AlH(CH3) adsorbed on Al-terminated RuAl(100) precovered with 2.5 (EtCp) per nm², 1.61 nm² cell by RPBE//rev-vdW-DF2 (remark: the same calculation in rev-vdW-DF2 missed its lab check on clean surfaces; the layer rearranges into a higher form than its reference, and a lower one may exist; the search may have missed a lower arrangement of the layer; the clean surface's cell may differ in width) → change in adsorption energy from the clean surface (positive if weaker) 0.73 eV
HI on Si-terminated tetragonal MoSi<sub>2</sub>(112) with 6.5 preadsorbed I atoms per nm², in-plane cell area 1.24 nm² by r²SCAN+rVV10//rev-vdW-DF2 (remark: the same calculation in rev-vdW-DF2 missed its lab check on clean surfaces; the surface itself rearranges; an adsorbed state may be short-lived; the layer has a lower arrangement that the search missed) → change in adsorption energy from the clean surface (positive if weaker) 0.03 eV
TiI4 adsorbed on Al-terminated γ-TiAl(110) precovered with 8.8 CH3 per nm², in-plane cell area 1.37 nm² by rev-vdW-DF2 (remark: this method missed its lab check on clean surfaces; the surface itself rearranges; the layer rearranges into a lower form than its reference; the layer has a lower arrangement that the search missed; the search may have missed a lower arrangement of the layer; may include a further rebuilding of the surface; the layer is metastable; it binds differently on the clean surface) → change in adsorption energy from the clean surface (positive if weaker) 0.27 eV
Co(iPr-amd)2 adsorbed on Si-terminated CoSi2(111) precovered with 6.1 Co per nm², 1.49 nm² cell, iPr-amd: N,N'-diisopropylacetamidinate by r²SCAN+rVV10//rev-vdW-DF2 (remark: the same calculation in rev-vdW-DF2 missed its lab check on clean surfaces; the program warned about an electronic state; may be bound too weakly, as this method favours another spin; it binds differently on the clean surface) → change in adsorption energy from the clean surface (positive if weaker) -0.50 eV
H<sub>2</sub>O adsorbate on Ir(111) with a preadsorbed Me-amd density of 2.5 nm⁻², 1.61 nm² cell, Me-amd: N,N'-dimethylacetamidinate by optB88-vdW//rev-vdW-DF2 (remark: the same calculation in rev-vdW-DF2 missed its lab check on clean surfaces; the clean surface's cell may differ in width; it binds differently on the clean surface) → change in adsorption energy from the clean surface (positive if weaker) -0.10 eV
SiH3SiH2 adsorbed on Ru/Si-terminated CsCl-type RuSi(110) precovered with 6.2 CO per nm², in-plane cell area 0.97 nm² by RPBE//rev-vdW-DF2 (remark: the same calculation in rev-vdW-DF2 missed its lab check on clean surfaces; a bond is so stretched that an adsorbate may be little more than its pieces; an adsorbed state may be short-lived) → change in adsorption energy from the clean surface (positive if weaker) 1.43 eV
CH<sub>3</sub>CH(CH<sub>3</sub>)OH(ads) on Ru(0001) at a preadsorbed hfac coverage of 1.3 nm⁻², 1.59 nm² cell, hfac: hexafluoroacetylacetonate by RPBE//rev-vdW-DF2 (remark: the same calculation in rev-vdW-DF2 missed its lab check on clean surfaces; the clean surface's cell may differ in width) → change in adsorption energy from the clean surface (positive if weaker) -0.26 eV
Ti(CH<sub>3</sub>)Cl<sub>3</sub> on the Si-terminated (111) facet of TiSi<sub>2</sub> (C54 structure) after preadsorption of 8.8 CH<sub>3</sub> per nm², in-plane cell area 1.36 nm² by optB88-vdW//rev-vdW-DF2 (remark: the same calculation in rev-vdW-DF2 missed its lab check on clean surfaces; the surface itself rearranges; an adsorbed state may be short-lived; it may split as it lands; may include a further rebuilding of the surface; it binds differently on the clean surface) → change in adsorption energy from the clean surface (positive if weaker) 0.56 eV
CH<sub>2</sub>CH<sub>2</sub>I on I-precovered Mo(110) (5.3 I/nm²), in-plane cell area 1.12 nm² by r²SCAN+rVV10//rev-vdW-DF2 (remark: the same calculation in rev-vdW-DF2 missed its lab check on clean surfaces; the layer rearranges into a higher form than its reference, and a lower one may exist; an adsorbed state may be short-lived) → change in adsorption energy from the clean surface (positive if weaker) 0.66 eV
SiH<sub>2</sub>Cl<sub>2</sub> adsorbed on the CH<sub>3</sub>-precovered Si-terminated NbSi<sub>2</sub>(10-12) surface (7.8 CH<sub>3</sub>/nm²), in-plane cell area 1.53 nm² by r²SCAN+rVV10//rev-vdW-DF2 (remark: the same calculation in rev-vdW-DF2 missed its lab check on clean surfaces; the surface itself rearranges; it may split as it lands; an adsorbed state may be short-lived; may include a further rebuilding of the surface; it binds differently on the clean surface) → change in adsorption energy from the clean surface (positive if weaker) 0.65 eV
Al(N(CH3)2)3 adsorbed on Al-terminated θ-CuAl2(001) precovered with 8.2 Cl per nm², 1.83 nm² cell by rev-vdW-DF2 (remark: this method missed its lab check on clean surfaces; the surface itself rearranges; it binds differently on the clean surface) → change in adsorption energy from the clean surface (positive if weaker) 1.96 eV
WBr5(ads) on Si-terminated t-WSi2(112) (Cl precoverage = 6.4 nm⁻²), simulation cell of 1.24 nm² in the surface plane by rev-vdW-DF2 (remark: this method missed its lab check on clean surfaces; the surface itself rearranges; the layer rearranges into a higher form than its reference, and a lower one may exist; the layer has a lower arrangement that the search missed; may include a further rebuilding of the surface; it binds differently on the clean surface) → change in adsorption energy from the clean surface (positive if weaker) 2.73 eV
HCOOH/Rh(211) (methylcyclopentadienyl precoverage 1.7 nm⁻²), in-plane cell area 1.78 nm² by optB88-vdW//rev-vdW-DF2 (remark: the same calculation in rev-vdW-DF2 missed its lab check on clean surfaces; the layer has a lower arrangement that the search missed; the clean surface's cell may differ in width) → change in adsorption energy from the clean surface (positive if weaker) -0.05 eV
Ni(dmap) adsorbed on Ni/Si-terminated NiSi(111) precovered with 13.0 Si per nm², 1.54 nm² cell, dmap: 1-dimethylamino-2-propoxide by optB88-vdW//rev-vdW-DF2 (remark: the same calculation in rev-vdW-DF2 missed its lab check on clean surfaces; the surface itself rearranges; the search may have missed a lower arrangement of the layer; the clean surface's cell may differ in width) → change in adsorption energy from the clean surface (positive if weaker) 0.09 eV
MoCl<sub>5</sub> adsorbed on Si-terminated Mo<sub>3</sub>Si(110) precovered with 7.4 Cl per nm², in-plane cell area 1.35 nm² by r²SCAN+rVV10//rev-vdW-DF2 (remark: the same calculation in rev-vdW-DF2 missed its lab check on clean surfaces; the layer rearranges into a higher form than its reference, and a lower one may exist; it may split as it lands; it binds differently on the clean surface) → change in adsorption energy from the clean surface (positive if weaker) 2.67 eV
SiH<sub>3</sub>CH<sub>3</sub> on Ni-terminated δ-Ni<sub>2</sub>Si(100) (b < a < c setting) with 2.9 CH<sub>2</sub>CHCH<sub>2</sub> nm⁻² preadsorbed, in-plane cell area 1.05 nm² by optB88-vdW//rev-vdW-DF2 (remark: the same calculation in rev-vdW-DF2 missed its lab check on clean surfaces; the layer rearranges into a higher form than its reference, and a lower one may exist; it may split as it lands) → change in adsorption energy from the clean surface (positive if weaker) 0.45 eV
Si3H8 adsorbed on Co/Si-terminated CoSi(100) precovered with 3.4 CH2CHCH2 per nm², 1.17 nm² cell by rev-vdW-DF2 (remark: this method missed its lab check on clean surfaces; the layer rearranges into a higher form than its reference, and a lower one may exist; it may split as it lands; an adsorbate has partly split; an adsorbed state may be short-lived) → change in adsorption energy from the clean surface (positive if weaker) 1.82 eV
SiH<sub>2</sub>Cl<sub>2</sub>/RhSi(011) (MnP-type, b < a < c setting, Si-terminated) with 8.8 Cl/nm² preadsorbed, in-plane cell area 1.58 nm² by RPBE//rev-vdW-DF2 (remark: the same calculation in rev-vdW-DF2 missed its lab check on clean surfaces; an adsorbed state may be short-lived) → change in adsorption energy from the clean surface (positive if weaker) 0.03 eV
Al(CH<sub>3</sub>)<sub>2</sub>* on Al/Ni-terminated NiAl(110) with 3.0 EtCp/nm², in-plane cell area 1.64 nm² by RPBE//rev-vdW-DF2 (remark: the same calculation in rev-vdW-DF2 missed its lab check on clean surfaces; the clean surface's cell may differ in width) → change in adsorption energy from the clean surface (positive if weaker) 0.74 eV
Si3H8 adsorbed on Si-terminated IrSi(011) (axes b < a < c) precovered with 2.5 CH2CHCH2 per nm², in-plane cell area 1.57 nm² by rev-vdW-DF2 (remark: this method missed its lab check on clean surfaces; it may split as it lands; an adsorbed state may be short-lived; it binds differently on the clean surface) → change in adsorption energy from the clean surface (positive if weaker) 0.16 eV
SiH<sub>3</sub>N(CH<sub>3</sub>)<sub>2</sub> adsorbed on Si-terminated NiSi<sub>2</sub>(111) precovered with 8.7 Cl per nm², in-plane cell area 1.15 nm² by RPBE//rev-vdW-DF2 (remark: the same calculation in rev-vdW-DF2 missed its lab check on clean surfaces; the surface itself rearranges; it binds differently on the clean surface) → change in adsorption energy from the clean surface (positive if weaker) 0.02 eV
AlCl3/Al3Sc(111) (Al/Sc termination, Cp precoverage 3.0 nm⁻²), simulation cell of 2.03 nm² in the surface plane by r²SCAN+rVV10//rev-vdW-DF2 (remark: the same calculation in rev-vdW-DF2 missed its lab check on clean surfaces; the surface itself rearranges; may include a further rebuilding of the surface; the clean surface's cell may differ in width) → change in adsorption energy from the clean surface (positive if weaker) 0.36 eV
Ti(N(CH3)2)2Cl2 adsorbed on Al-terminated Al3Ti(110) precovered with 7.1 CH3 per nm², in-plane cell area 1.4 nm² by optB88-vdW//rev-vdW-DF2 (remark: the same calculation in rev-vdW-DF2 missed its lab check on clean surfaces; an adsorbed state may be short-lived; the layer has a lower arrangement that the search missed; the layer is metastable; it binds differently on the clean surface) → change in adsorption energy from the clean surface (positive if weaker) 1.57 eV